DFT results

BaO<sub>8</sub>P<sub>2</sub>Ti (C2/c) was studied in r2SCAN, from the elastic constants, where its longitudinal sound speed of a polycrystal equals 5.77 km/s, its shear sound speed of a polycrystal equals 3.39 km/s and its Debye temperature from the elastic constants equals 453 K.